DFT results

formula; system; method; remark; PL FWHM (0 K, hole capture, initial charge -1) [eV]
monoclinic HfO2; Cu interstitial next to Sc replacing Hf, net spin 0 μB at charge 0 and 1 μB at charge -1, in a metastable form at charge 0; r2SCAN; "one charge is never the lowest (negative U); the host also self-traps holes; such values missed their lab check"; 0.53